First-principles data

CoCl2(10-14), reaction Co(THF)* + THF(g) → Co(THF)2* at a top Co atom (originally bonded to 5 Cl), 1.49 nm² cell / rev-vdW-DF2//r²SCAN+rVV10 (remark: not checked against measurements) / reaction energy of the ligand's uptake: -0.28 eV